{"compound": "bare TiN(100) versus amorphous Si3N4 with 4.3 NH2 and 4.3 NH per nm²", "system": "initial uptake of bis(ethylcyclopentadienyl)ruthenium after the inhibitor trimethoxy(propyl)silane (100 Pa; a full layer wherever it stays), precursor at 10 Pa", "method": "transition-state theory on optB88-vdW//r²SCAN+rVV10 (no better than guessing on published processes)", "remark": "r2SCAN+rVV10 missed its lab check on sticking probabilities; first steps on ideal surfaces, not a film's selectivity; one patch of a glass that a learned potential made; the slab has a lower form; this approach missed its lab check on selectivity", "log10(rate on TiN(100) / rate on Si₃N₄) at 150 °C": -1.0}
{"compound": "bilayer of α-In2Se3 (fourfold side down) in AbBcA BcCaB stacking", "system": "sites lettered from the bottom, anions in capitals", "method": "rev-vdW-DF2", "remark": "not checked against measurements; rough, as the gap is nearly or fully closed; a layer's own planes slip at some shifts, so it may keep its form only by symmetry", "electrostatic potential step Δφ across the slab (vacuum above minus below) [mV]": -1905.7, "in-plane rigid-layer mode frequency [1/cm]": 13.9, "layer-breathing phonon frequency with the layers treated as rigid [1/cm]": 20.6}
{"compound": "bare Ru(0001)", "system": "reaction [C4H10O3P]H* + Hf(NEtMe)4 → [C4H10O3P]Hf(NEtMe)3* + HNEtMe (Hf(NEtMe)4 = tetrakis(ethylmethylamido)hafnium) at a full inhibitor layer of butylphosphonic acid (bound by BuPO3H2 → PC4H10O3* + ½ H2; 5.7 per nm²), less one molecule per cell,, 1.57 nm² cell, gas at 10 Pa", "method": "transition-state theory on r²SCAN+rVV10", "remark": "not checked against measurements; a higher saddle may lie on the way; from a constrained structure, not a true saddle; the reference layer relaxed to a lower form; with estimated vibrations", "Arrhenius activation energy E_a with the adsorbed state as initial state, T = 250 °C [eV]": 1.80, "base-10 logarithm of the Arrhenius A factor for reaction from the adsorbed precursor state in s⁻¹ at 250 °C": 9.7, "log k (base 10, k in s⁻¹) for the surface reaction from the adsorbed state at 250 °C": -7.6, "log10 γ (γ = reaction probability per collision) at 250 °C": -22.5}
{"compound": "amorphous HfO₂ with 6.7 OH per 100 Å² of surface", "system": "reaction O-H* + HfI4 → O-HfI3* + HI at a full inhibitor layer of acetylacetone (enol) (bound by Hacac + OH* → C5H7O2* + H2O; 3.3 per nm²), 1.19 nm² cell", "method": "ωB97M-V//r²SCAN+rVV10", "remark": "not checked against measurements; a surface atom is drawn up, over an unknown barrier; an unconfirmed saddle; one patch of a glass that a learned potential made", "apparent activation energy relative to the separated reactants [eV]": 0.62, "ΔE‡ (from the adsorbed state) [eV]": 1.29, "increase in TS energy caused by the inhibitor, relative to the uninhibited surface, each at its best site [eV]": 2.88}
{"compound": "amorphous SiO₂ with 4.1 OH per 100 Å² of surface", "system": "reaction O-H* + Ru(EtCp)2 → O-Ru(EtCp)* + EtCpH (Ru(EtCp)2 = bis(ethylcyclopentadienyl)ruthenium) at a full inhibitor layer of bis(dimethylamino)dimethylsilane (bound by SiMe2(NMe2)2 + H* → SiC4H12N* + C2H7N; 2.1 per nm²), less one molecule per cell,, 1.45 nm² cell", "method": "r²SCAN+rVV10", "remark": "not checked against measurements; one patch of a glass that a learned potential made; the reference layer relaxed to a lower form; the slab has a lower form", "apparent activation energy relative to the separated reactants [eV]": 1.21, "ΔE‡ (from the adsorbed state) [eV]": 2.19, "reaction energy from the separated reactants to the adsorbed products [eV]": 0.56, "overall energy change of reaction from isolated reactants to isolated products [eV]": 2.16}
{"compound": "Ir", "space_group": "Fm3̄m, cubic", "system": "molybdenum on an iridium site at a coherent twin boundary (CTB) on (111)", "method": "RPBE on r²SCAN geometries", "remark": "not checked against measurements; the reference site may not be converged", "segregation energy at the site closest to the fault plane (negative = bound) [eV]": -0.106, "E_seg at the most stable site near the fault, negative for binding [eV]": -0.111}
{"compound": "Al at the Σ3 (112)[1-10] symmetric tilt grain boundary in fcc Rh", "system": "1.41 solute atoms per nm²", "method": "DFT (PBEsol)", "remark": "the same calculation in r2SCAN missed its lab check", "impurity segregation energy at its preferred segregation site, relative to its preferred site in bulk rhodium (negative if bound) [eV]": -0.12}
{"compound": "near-interfacial V_O in an amorphous HfO₂/InGaZnO₄ bilayer, both layers amorphous", "system": "1.5 Å into the amorphous HfO2 from interface 2, total charge +2, reaction: among the atoms of H in the O vacancy + H on a nearby anion, a step that breaks Hf-O, Hf-O, Hf-O and O-H and forms Hf-O, Hf-O and O-H", "method": "r2SCAN meta-GGA", "remark": "one path at one site in one model; not checked against measurements", "energy of reaction (final minus initial state) [eV]": 0.04}
{"compound": "Heusler Ni₂NbGa", "space_group": "Fm3̄m, cubic", "system": "r2SCAN structure", "method": "HSE06 + Boltzmann transport with a constant mean free path", "remark": "the same calculation in r2SCAN missed its lab check; the lattice has imaginary phonons at 295 K in one or more functionals", "ordinary R_H (295 K, B → 0) [×10⁻¹⁰ m³/C]": 3.42}
{"compound": "gas-phase dissociation Ni(OMe)2⁻ → Ni(OMe) + OCH3⁻", "method": "ωB97M-V//ωB97X-D3(BJ)", "remark": "not checked against measurements", "0 K dissociation energy [eV]": 3.66}
{"compound": "MgF₂(110) surface", "system": "ligand transfer F* + HCl → Cl* + HF, which hands Cl to a top Mg atom (originally bonded to 5 F), 1.58 nm² cell", "method": "ωB97M-V//r²SCAN+rVV10", "remark": "not checked against measurements; the ligand ends on another atom", "ΔE_r from isolated reactants to desorbed products [eV]": 0.32}
{"compound": "polar Pca2₁ HfO₂ with cation-site Sc and anion-site F fractions of 3.12% and 1.56% respectively", "system": "stress-free, one quasi-random Hf31ScO63F cell", "method": "DFT (PBEsol)", "mean static k value at fixed strain": 22.0, "clamped static relative permittivity along a (long axis)": 19.7, "static relative permittivity ε_r along the b axis at constant strain": 24.1, "polar-axis (c) static dielectric constant, strain-clamped": 22.2}
{"compound": "an isolated pair of neutral Ga and Sn atoms", "system": "lowest electronic state found, relative to the separate atoms", "method": "scalar-relativistic r²SCAN", "remark": "not checked against measurements", "interatomic potential at 0.3 Å [eV]": 9485.3, "interatomic potential at 0.35 Å [eV]": 6364.9, "interatomic potential at 0.4 Å [eV]": 4480.2, "interatomic potential at 0.45 Å [eV]": 3190.3, "interatomic potential at 0.5 Å [eV]": 2269.0, "interatomic potential at 0.6 Å [eV]": 1233.3}
{"compound": "a shorted capacitor of tetragonal (P4mm) PbTiO3 (001) between Pt(001) electrodes", "system": "17 cation planes thick, ending in TiO2, fcc Pt strained to fit the film, abrupt single-domain model, with Sn in place of all the outermost cations at its top interface, polarized toward the top interface", "method": "RPBE on r²SCAN+rVV10 geometries", "remark": "not checked against measurements; carriers spilled into the film in r2SCAN+rVV10, so barriers and fields reflect a pinned band edge, not the interface", "n-type Schottky barrier shift at the top interface with respect to the stoichiometric case [eV]": 2.02}
{"compound": "bimolecular oxidative-addition reaction between RhCl(PF₃)₂(g) and CH₃CH₂I(g) producing Rh(C₂H₅)ClI(PF₃)₂(g)", "method": "ωB97M-V//ωB97X-D3(BJ)", "remark": "this method missed its lab check on transition metals' reaction enthalpies", "ΔH_rxn at 298 K [kJ mol⁻¹]": -85.2, "molar Gibbs energy change on reaction at 100 °C and a pressure of 1 bar [kJ mol⁻¹]": -14.5, "molar Gibbs energy change on reaction at 200 °C and a pressure of 1 bar [kJ mol⁻¹]": 4.7, "molar Gibbs energy change on reaction at 300 °C and a pressure of 1 bar [kJ mol⁻¹]": 23.7, "molar Gibbs energy change on reaction at 400 °C and a pressure of 1 bar [kJ mol⁻¹]": 42.5}
{"compound": "dissociative electron attachment to gas-phase SiHClBrI yielding Br⁻ and SiHClI", "method": "PBE0-D3(BJ)//ωB97X-D3(BJ)", "remark": "not checked against measurements", "thermochemical threshold at 0 K [eV]": 0.52}